Calculated properties

formula  symmetry  system  theory  remark  result  experimental value
monoclinic Sr3Pd3Ga2Sn  Cm  -  optB88-vdW  -  near-Fermi-level density of states (DOS, window half-width ≈ 0.4 eV) 0.459 states/eV per atom  -
monoclinic TaPt3Se8  C2/m  +1.6% [001] uniaxial strain, lateral dimensions fixed  rVV10  -  near-Fermi-level density of states (DOS, window half-width ≈ 0.4 eV) 0.350 states/eV per atom; total energy per atom referenced to zero strain 2.243 meV/atom; uniaxial tensile stress (negative in compression) 1.856 GPa  -
V2RuPt  Cmmm  -  WC  -  near-Fermi-level density of states (DOS, window half-width ≈ 0.4 eV) 0.838 states/eV per atom  -
orthorhombic IrGa  Pnma  -  DFT-r2SCAN  -  near-Fermi-level density of states (DOS, window half-width ≈ 0.4 eV) 0.583 states/eV per atom; GH 44.49 GPa; isotropic Young's modulus in the Voigt–Reuss–Hill (VRH) scheme 121.7 GPa; Poisson's ratio (Voigt–Reuss–Hill average) 0.368; polycrystalline P-wave velocity 3.846 km/s; vt (polycrystal) 1.757 km/s  -
trigonal Ta2MnS2Se4  P3m1  nonmagnetic calculation  OFR2  -  near-Fermi-level density of states (DOS, window half-width ≈ 0.4 eV) 0.745 states/eV per atom  -
orthorhombic MnPd2  Fmmm  -  PBEsol+SOC  -  near-Fermi-level density of states (DOS, window half-width ≈ 0.4 eV) 0.597 states/eV per atom; maximum local spin moment 3.613 μB; largest single-atom μ_orb (magnitude) 0.015 μB  MnPd2 (orthorhombic, Pnma): ordered moment 4 μB (powder, for Mn, sample with 32 at% Mn, neutron diffraction)
rhombohedral Mg2MnGa3  R-3m  -  BEEF-vdW  -  near-Fermi-level density of states (DOS, window half-width ≈ 0.4 eV) 0.390 states/eV per atom; maximum local spin moment 2.383 μB  -
NaRuO3  R-3c  -  DFT-r2SCAN  not the ground state  near-Fermi-level density of states (DOS, window half-width ≈ 0.4 eV) 0.420 states/eV per atom; spin polarization near EF 39.74 %  -
monoclinic Mo4Ru6CoNi  Cm  +0.75% uniaxial deformation along [001]  DFT-PBEsol  -  near-Fermi-level density of states (DOS, window half-width ≈ 0.4 eV) 1.032 states/eV per atom; total energy per atom referenced to zero strain 0.732 meV/atom; uniaxial tensile stress (negative in compression) 2.403 GPa  -
CdSn2S3  I4/mmm  I4mm order  TASK  -  near-Fermi-level density of states (DOS, window half-width ≈ 0.4 eV) 0.035 states/eV per atom  -
triclinic Mn2Pt3Pd3  P1  -  MS-PBEl  -  near-Fermi-level density of states (DOS, window half-width ≈ 0.4 eV) 0.821 states/eV per atom; maximum local spin moment 3.800 μB  -
cubic Mo2AuSe4  Fd-3m  -  DFT (LDA)  not the ground state  near-Fermi-level density of states (DOS, window half-width ≈ 0.4 eV) 1.063 states/eV per atom; spin polarization near EF 11.14 %; maximum local spin moment 0.407 μB  -
rhombohedral ScZrP2  R-3m  -  BLYP  -  near-Fermi-level density of states (DOS, window half-width ≈ 0.4 eV) 0.379 states/eV per atom  -
tetragonal Ta2NbMo3  I4/mmm  (001)-plane biaxial strain: -1.5%  DFT-PBEsol  -  near-Fermi-level density of states (DOS, window half-width ≈ 0.4 eV) 0.687 states/eV per atom; total energy per atom referenced to zero strain 11.10 meV/atom; ⟨σ∥⟩ (tension positive) -7.144 GPa  -
NpCu4Al8  I4/mmm  +4.5% biaxial strain in the (001) plane  DFT-r2SCAN  -  near-Fermi-level density of states (DOS, window half-width ≈ 0.4 eV) 0.455 states/eV per atom; spin polarization near EF 36.94 %; total energy per atom referenced to zero strain 44.12 meV/atom; ⟨σ∥⟩ (tension positive) 9.273 GPa  -
monoclinic MnCo2Pt8  C2/m  -  DFT-r2SCAN  -  near-Fermi-level density of states (DOS, window half-width ≈ 0.4 eV) 0.795 states/eV per atom; spin polarization near EF -17.43 %; maximum local spin moment 3.978 μB  -
rhombohedral Sn5Si8C  R3m  -  DFT (LDA)  -  near-Fermi-level density of states (DOS, window half-width ≈ 0.4 eV) 0.145 states/eV per atom  -
tetragonal MnGaGe  P4/nmm  alternating spin-up and spin-down (110) planes  DFT-r2SCAN  -  near-Fermi-level density of states (DOS, window half-width ≈ 0.4 eV) 0.465 states/eV per atom; maximum local spin moment 3.380 μB; energy relative to the FM-initialized state 47.60 meV per Mn atom  MnGaGe (Cu2Sb type, P4/nmm): ordered moment 1.66 μB (for Mn, M(I) site)
triclinic Cd5S2Se2Te  P1  Cm configuration, 47% heteroatomic pairs  HSEsol  -  near-Fermi-level density of states (DOS, window half-width ≈ 0.4 eV) 0.061 states/eV per atom  -
orthorhombic Ti2PtSiGe  Pmc2_1  -  DFT-r2SCAN  -  near-Fermi-level density of states (DOS, window half-width ≈ 0.4 eV) 0.604 states/eV per atom  -
orthorhombic MnNi2  Pnma  cell parameters taken from MnPd2  DFT-PBEsol  -  near-Fermi-level density of states (DOS, window half-width ≈ 0.4 eV) 1.412 states/eV per atom; maximum local spin moment 3.723 μB  -
La4Ni4Ge2AsP  Imm2  +1.6% uniaxial strain along [010]  DFT-PBEsol  -  near-Fermi-level density of states (DOS, window half-width ≈ 0.4 eV) 0.722 states/eV per atom; total energy per atom referenced to zero strain 1.371 meV/atom; uniaxial tensile stress (negative in compression) 1.636 GPa  -
orthorhombic YScZr6Cu4  Amm2  -  SG4  -  near-Fermi-level density of states (DOS, window half-width ≈ 0.4 eV) 0.931 states/eV per atom  -
orthorhombic TiHf2TaO8  C222  -  DFT-PBEsol  not the ground state  near-Fermi-level density of states (DOS, window half-width ≈ 0.4 eV) 0.391 states/eV per atom; spin polarization near EF 50.30 %; maximum local spin moment 0.418 μB  -